First-principles data

| Crystal | Space group | Functional | Mean distance from the Sn site to its 13 nearest neighbours [Å] |
|---|---|---|---|
| Au2AgCu2Sn2 | C2/m | DFT (r2SCAN) | 3.093 |